Computed values

According to r2SCAN+rVV10, ordered In0.875Al0.125S (space group #6) has a net magnetic moment of 0.0 μB per atom.

At the a search for hops corrected in HSE06 (with a learned potential, which alone relaxed some or all structures) level, M'-thulium orthotantalate shows a migration barrier for interstitial H along the easiest path, by HSE06 of 0.38 eV.

According to r2SCAN+rVV10, Mg4SbTe2Br (space group #121) has a bulk modulus of 33 GPa.

At the DFT-r2SCAN level, Ta3Pd5Te2 (space group Amm2) shows a volume of 20 Å³ per atom.

At the r2SCAN+rVV10 level, Ba3ScRuAsO4 (space group P4/nmm) shows a bulk modulus of 66 GPa.

According to HSE06 with spin-orbit coupling, Zn3BeTe4 (space group Cmcm) has an excess of the least direct gap over the band gap by HSE06 with spin-orbit coupling of 0.25 eV and a narrowing of HSE06's band gap by spin-orbit coupling of 0.27 eV.

According to RPBE, lead lutetium bismuth telluride (PbLu6Bi9Te24) (space group #8) (remark: on (001)) has a double layer's capacitance in RPBE of 10.3 μF/cm² and a potential of zero charge in RPBE of 0.91 V.

According to DFT-r2SCAN, a (0001) slab of Sc-Re-Os compound Sc2Re3Os (space group #194) has a surface energy of 2.7 J/m².

At the DFT-r2SCAN level, zirconium bismuth nitride (Zr3Bi2N2) (space group #166) shows a formation energy of -1.2 eV per atom.

At the DFT-r2SCAN level, a (100) slab of zirconium tantalum nitride (ZrTaN3) (space group #62) shows a surface energy of 1.2 J/m².

According to r2SCAN+rVV10, Na2Sr3CaZn5Si5 (space group R3m) has a formation energy of -0.4 eV per atom.

At the DD-RSH-CAM with spin-orbit coupling level, MgAl2Ta2WN6 (space group Cmcm) shows a computed band gap of 1.4 eV.